PBEsol ΔSCF on r²SCAN+rVV10 geometries predicts that a surface Ru atom (bonded to H, 6 Al and 4 Ru, and to 2 Si of the adsorbate; 0.2 Å above the adsorbate-free surface's top heavy atom) beside reacted trisilylamine (split into H4NSi3 (on Al and Ru) and 5 × H (on Ru)) on pristine RuAl (110) facet (coverage 1.00 per nm²) (remark: its lab check passed, but had no case like this; other products may be lower) has a Ru 3d5/2 BE shift from the substrate signal of 0.48 eV.